harmonic transition-state theory on r²SCAN+rVV10//rev-vdW-DF2 run on reaction NiCp2* → Ni(Cp)* + (Cp)* on Ni/Si-terminated NiSi(111) precovered with 2.6 H per nm², 1.54 nm² surface supercell (remark: the same calculation in rev-vdW-DF2 missed its lab check on clean surfaces' barriers; DFT didn't follow the whole path; may be too fast, as any rise to the separated fragments isn't counted) finished: 200 °C forward rate constant, log10(k/s⁻¹) = -1.3, 300 °C forward rate constant, log10(k/s⁻¹) = 1.3, 400 °C forward rate constant, log10(k/s⁻¹) = 3.2
DFT-HSE06 run on vacancy on the Ga site near the interface of SiO2 and GaN (1-100), 6.2 Å into the GaN from interface 2, at a site bonded to 4 N, Fermi level at the VBM of GaN, against α-Ga (remark: one site in one model; a hybrid's energy for a metal is a doubtful reference; not checked against measurements) finished: formation energy of the defect with charge q = 0 = 7.85 eV, formation energy of the defect with charge q = -1 = 9.26 eV, formation energy of the defect with charge q = -2 = 11.21 eV, formation energy of the defect with charge q = -3 = 13.62 eV
B2GP-PLYP-D3(BJ)//ωB97X-D3(BJ) run on gas-phase dissociative ionization e⁻ + YCl2(OSiMe3) → YCl(OSiMe3) + Cl⁺ + 2 e⁻ (remark: not checked against measurements) finished: thermodynamic threshold energy at 0 K = 18.12 eV
RPBE//r²SCAN+rVV10 run on clean Si(111)-2×2 with adatoms, reaction Si4H10(g) → Si2H5* + Si2H5* (dissociative adsorption; Si2H5 goes to the Si rest atom and Si2H5 to the Si adatom) at an adatom and the nearest rest atom (bare Si and bare Si), 1.54 nm² cell (remark: not checked against measurements) finished: adsorption energy before reaction (negative if bound) = 0.33 eV, reaction energy ΔE, separated reactants → product = -1.36 eV
ωB97M-V//r²SCAN+rVV10 run on β-phase ZrF4(100) with a single added ZrF4 unit, ligand transfer F* + AlCl(CH3)2 → CH3* + AlFCl(CH3), which hands CH3 to the added Zr atom (originally bonded to 6 F), surface unit cell of 1.54 nm² (remark: not checked against measurements; a surface atom is also pulled from its site; the product has a lower form) finished: ΔE_rxn (separated reactants → separated products) = 1.46 eV, E_des of the gaseous product = 2.86 eV
HSE06 on r²SCAN geometries run on In-Ga-Zn oxide (amorphous, 3:2:1 metal atomic ratio), O atom (bonded to 3 In and 1 Ga; 3.90 Å from the defect) at an O vacancy holding one H (charge +1; as H on metal; the missing O was bonded to 1 In, 1 Ga and 1 Zn; nearest metals Ga at 1.8 Å, In at 2.1 Å, Zn at 2.3 Å, Ga at 3.1 Å and In at 3.7 Å) (remark: such values missed their lab check; a learned potential made the glass; the sign means little, as η is near 1) finished: C_Q(¹⁷O) = 2.44 MHz
PBEsol on r²SCAN+rVV10 geometries run on a shorted capacitor of polar (Pca21) Hf0.5Zr0.5O2 (001) between Ti-ended TiN(111) electrodes, 10 cation planes thick, ordered alloy, rock-salt TiN strained to fit the film, abrupt single-domain model, polarization counted from cubic fluorite (remark: the same calculation in r2SCAN+rVV10 missed its lab check; includes any change in the interface's bonding) finished: electron barrier change ΔΦn upon polarization switching (away from the electrode minus toward it) = 0.42 eV
r²SCAN ΔSCF on HSE06 geometries run on amorphous Al2O3 on amorphous InGaZn4O7, O atom (bonded to 2 Zn at 1.89 to 1.93 Å and 1 In at 2.01 Å; 6.0 Å from the defect's centre; 6.3 Å into the amorphous InGaZn4O7 from the interface) at N on O's site with added H (charge +5; spin moment 1 μB; 6.7 Å into the amorphous InGaZn4O7 from the interface) in a stack (remark: atoms' shifts narrowly missed their lab check; one small model of the interface; the mean of any spin-split line; includes a wider rearrangement of the stack; an unsure alignment; atoms move off their sites) finished: ΔBE (O 1s, same atom, with defect minus without) = 0.46 eV
r²SCAN+rVV10 run on bare anatase TiO2(101), top Ti atom (originally bonded to 5 O) carrying 1 dmae (the surface has 1 H on its O atoms; dmae = 2-dimethylaminoethoxide), 1.55 nm² cell finished: q_Bader(Ti) = 2.33 e, total ligand charge from Bader analysis = -0.46 e, outward movement of the Ti atom = 0.09 Å, bond length from the Ti atom to its nearest bonded surface atom = 1.85 Å, number of bonds anchoring the titanium atom to the surface that remain = 4
LAK on r²SCAN geometries run on amorphous In-Zn mixed oxide with a molar In-to-Zn ratio of 1:2, O atom (bonded to 2 In and 2 Zn; 3.33 Å from the defect) at interstitial H (charge -1; as H on metal; nearest metals Zn at 1.6 Å, Zn at 1.9 Å, In at 2.2 Å, Zn at 3.0 Å and In at 3.4 Å) (remark: such values missed their lab check; a learned potential made the glass; usually not the lowest form at this charge) finished: C_Q(¹⁷O) = 2.41 MHz
HSE06-D3(BJ) run on (0001) surface of β-Si3N4 bearing 6.0 NH2 and 6.0 NH per square nanometer, band of the rock of CH3 bonded to Si (the highest in wavenumber of 3 such; 2 modes per cell) at the reacting site after the step N-H* + SiMe3Cl → N-SiMe2Cl* + CH4, 1.5 nm² supercell (remark: not checked against measurements; the product may have lower forms) finished: IR band intensity per simulation cell (electric field along the surface normal) = 1.9 km/mol
DFT-r2SCAN run on diamond-cubic Ge in Fd-3m, No. 227, pair made of a substitutional carbon impurity and a substitutional nitrogen impurity, at the measured lattice, charge -1, C3v symmetry, local vibrational mode: the 2nd highest of 3, 2-fold degenerate (remark: a nearby empty level may soften the modes too much; the cell may be too small) finished: harmonic ¹⁴N → ¹⁵N isotope shift for the defect N atom = -17.5 cm-1
r²SCAN + one-dimensional multiphonon theory with HSE06 coupling run on ZrSiO4 in I4_1/amd, No. 141, missing silicon atom, μ_tot(q = -1) = 1 μB, μ_tot(q = -2) = 0 μB, q = -2 in a metastable atomic configuration (remark: one charge is never the lowest (negative U); one vibration describes it poorly; the repulsion is overstated; depends on where the coupling is taken; such values missed their lab check badly, and real capture can be far faster) finished: direct multiphonon electron capture cross-section at 300 K, charge state -1 = 1.7e-19 cm²
LAK on r²SCAN geometries run on amorphous In-Zn mixed oxide with a molar In-to-Zn ratio of 1:3, O atom (bonded to 1 In and 3 Zn; 3.05 Å from the defect) at interstitial H (charge -1; as a hydroxyl; nearest metals Zn at 2.3 Å, Zn at 2.5 Å, Zn at 2.7 Å, In at 2.7 Å and In at 2.7 Å) (remark: such values missed their lab check; a learned potential made the glass; it may ionize in a larger cell; metals trap two of the electrons, and in HSE06 such forms are almost never as stable as charge +1) finished: C_Q(¹⁷O) = 2.09 MHz
RPBE//rev-vdW-DF2 run on CH2CCHN on the (101) face of Al/Cu-terminated θ-CuAl2 (remark: the same calculation in rev-vdW-DF2 missed its lab check; the surface itself rearranges) finished: formation energy E_f with respect to gaseous CH4, NH3 and H2 = 5.12 eV
DFT-PBEsol run on perovskite-type CaTiO3 in which barium replaces 4 of the calcium atoms and zirconium replaces 4 of the titanium atoms in 8 formula units, SQS, no configurational averaging, zero stress, space group: P1 (remark: not checked against measurements) finished: highest optical phonon frequency at q = 0 (40-atom cell, no non-analytical correction) = 795 cm-1
r²SCAN+rVV10//rev-vdW-DF2 run on CH3C(O)O/Rh(100) (remark: the same calculation in rev-vdW-DF2 missed its lab check) finished: formation energy E_f with respect to gaseous CH4, H2O and H2 = 1.42 eV
r²SCAN on HSE06 geometries run on wurtzite ZnO, lead substitutional on zinc, charge +1, spin 1/2, about C3v symmetry, nucleus: Zn with 4 O at 1.95 to 2.00 Å, 3.32 Å from the atom with the most spin, mean of 3 alike finished: CQ(⁶⁷Zn) = 9.97 MHz, Voronoi spin population of the atom = 0.001 electrons
ωB97M-V//ωB97X-D3(BJ) run on the gas-phase protolysis Ir(hfac)(CO)2 + HI → IrI(CO)2 + Hhfac, Hhfac: hexafluoroacetylacetone (enol), hfac: hexafluoroacetylacetonate (remark: this method missed its lab check on transition metals' reaction enthalpies) finished: enthalpy change of the reaction at 298 K = 70.8 kJ/mol, reaction free energy ΔG at 100 °C and 1 bar = 48.0 kJ/mol, reaction free energy ΔG at 200 °C and 1 bar = 41.7 kJ/mol, reaction free energy ΔG at 300 °C and 1 bar = 35.6 kJ/mol, reaction free energy ΔG at 400 °C and 1 bar = 29.6 kJ/mol
LC-ωPBE run on an N dangling bond (backed by two Si) near the interface of Si3N4 on the polar faces of GaN, 3.3 Å into the amorphous Si3N4 from interface 1, the Ga face, (0001), of GaN against Si3N4, total charge 0, reaction: N• + H2 → N-H + H (remark: one path at one site in one model; not checked against measurements) finished: relative energy of the initial state (zero: separated neutral dangling bond and H2 gas molecule) = 0.49 eV, transition-state energy relative to the isolated neutral dangling bond and gas-phase H2 = 0.82 eV, formation energy of the final state from the neutral dangling bond and gas-phase H2 = -0.21 eV, energy of the separated products relative to the separated reactants = -0.40 eV
DFT-r2SCAN run on wz-ZnO with Ge and compensating vacancies on 2.08% and 2.08% of the cation lattice sites, respectively, unstressed, one Zn46GeO48 SQS, +P to −P along the lowest unconstrained path located, 48 f.u. switched (remark: not checked against measurements) finished: ferroelectric switching barrier = 54.2 meV per formula unit
DFT-HSE06 run on C_O accompanied by added H near the interface of an a-SiO2 layer on a-InGaZnO4 (model #2), 6.6 Å into the a-InGaZnO4 from interface 1 (remark: one site in one model; shallow levels aren't counted; the passivant doesn't stay bonded at the defect; includes a wider rearrangement of the stack; its depth differs with its charge) finished: stable defect charge at EF − EV = 0, with EV that of a-InGaZnO4 = 7 e, stable charge state with the Fermi level at the conduction band minimum of a-InGaZnO4 = -1 e
DFT-HSE06 run on N vacancy near the SiO2/polar-Al0.25Ga0.75N interfaces, 3.9 Å into the Al0.25Ga0.75N from interface 1, the metal face, (0001), of Al0.25Ga0.75N against SiO2, at a site bonded to 2 Al + 2 Ga (remark: one site in one model; shallow levels aren't counted; includes a wider rearrangement of the stack) finished: thermodynamically stable charge state for EF at the Al0.25Ga0.75N valence band maximum = 3 e, stable charge state for the Fermi level at the Al0.25Ga0.75N conduction band minimum = -1 e
vdW-DF2 run on (CH3)3SiH on the clean Cu(100) surface, non-dissociative adsorption, θ = 0.99 nm⁻² finished: shortest bond from adsorbate H to surface Cu = 1.84 Å
HSE06 on r²SCAN geometries run on amorphous In-Zn oxide (In:Zn = 5:1), In atom (bonded to 5 O; 3.79 Å from the defect) at an O vacancy (charge 0; the missing O was bonded to 3 In; nearest metals In at 1.7 Å, In at 1.8 Å, In at 2.1 Å, In at 3.5 Å and In at 3.8 Å) (remark: such values missed their lab check, which had only other elements; a learned potential made the glass; it may ionize in a larger cell) finished: ¹¹⁵In C_Q = 250 MHz
BEEF-vdW on rescaled rev-vdW-DF2 geometries run on one hydrogen atom incorporated substitutionally on the titanium sublattice 4.5 Å beneath the C49-TiSi2(021) surface terminated by silicon, axes a < c < b, H sits at the side of the vacancy, whose formation is included (remark: the same calculation in rev-vdW-DF2 missed its lab check on pure metals; the real surface would probably be partly covered by its own adatoms) finished: E_f(H_Ti) with μ_H = ½ E(H2, g) and μ_Ti from bulk Ti = 3.92 eV
DFT-r2SCAN run on asymmetric 48.9° grain boundary (1 -4 0)/(-10 -2 7) (Σ51) in fluorite PtAl2 finished: radius of the largest sphere containing no nuclei = 2.68 Å
DFT (LDA) run on N-doped Pca2₁ HfO2 with N substituting on 3.12% of the anion sublattice and compensating O vacancies on 1.56% of O sites, film normal (111), 0% biaxial strain, Hf32O61N2 supercell, collective polarization reversal through the tetragonal phase (remark: the same calculation in r2SCAN+rVV10 missed its lab check; real films switch at far lower fields) finished: intrinsic Ec from the steepest slope of the path (forward) = 16.4 MV/cm, intrinsic Ec from the steepest slope of the path (backward) = 13.2 MV/cm
PBE0-D3(BJ)//ωB97X-D3(BJ) run on gaseous NbCl5(NHMe2), name: pentachloro(dimethylamine)niobium (remark: not checked against measurements) finished: ionization energy without geometry relaxation = 10.10 eV, AIE (cation is a loosely bound fragment complex) = 8.63 eV, E(neutral) − E(anion) with both at the neutral equilibrium geometry = 2.49 eV, EA (adiabatic) = 2.85 eV, first VDE of the corresponding monoanion = 3.06 eV
DFT-r2SCAN run on Cl substituting for Si at the Σ9 (221)[1-10] symmetric tilt grain boundary in fluorite CoSi2, substituting for Si 2.7 Å from the boundary plane, one solute atom per 1.27 nm² (remark: not checked against measurements) finished: ΔE_seg from a substitutional site in bulk CoSi2 (negative = attractive) = 0.02 eV
r²SCAN+rVV10 run on hydroxylated α-Al2O3(0001), with 5.1 terminal OH and 5.1 bridging OH per nm², C atom (bonded to 3 H and O) of intact adsorbed MeOH, coverage 0.73 per nm² (remark: a bond of the surface opens) finished: length of the C–H bond = 1.09 Å, length of the C–O bond = 1.45 Å, vertical distance above the highest heavy atom of the adsorbate-free surface = 1.1 Å
ωB97X-D3(BJ) run on transition state for gas-phase ligand exchange between TaH(CH3)3Cl and SiH4 to give TaH2(CH3)3 and SiH3Cl, on the singlet potential energy surface finished: Ta···Cl separation in the bond undergoing cleavage = 2.59 Å, Mayer bond order of the scissile tantalum–chlorine bond = 0.45, Si···H separation in the bond undergoing cleavage = 1.76 Å, Mayer bond order of the scissile silicon–hydrogen bond = 0.36, incipient Ta–H bond distance = 1.83 Å, Mayer bond order of the forming Ta-H bond = 0.55